1. Zn$_6$Te$_5$Se [I222, orthorhombic]: r2SCAN computed band gap 0.96 eV